Simulation summary

When the (0001) surface of TiW3 (space group R-3m) (4.6 Å film) is calculated with WC, the electronic density of states near the Fermi level (within about 0.2 eV) is 1.403 states/eV per atom. We ran HSE12s on the (110) surface of HfAs (space group Cmcm) (10.0 Å film) and found that its calculated bandgap is 0.00 eV.